DFT results

At the r2SCAN level, a (010)-oriented Al5PAsSb3 surface (space group Imm2, no. 44) (thickness t = 4.2 Å) shows a surface energy γ of 0.6 J/m2.